First-principles data

## SrCu4P3 (strontium copper phosphide) [P4/mmm]
r²SCAN results
calculated electronic band gap: 0.0 eV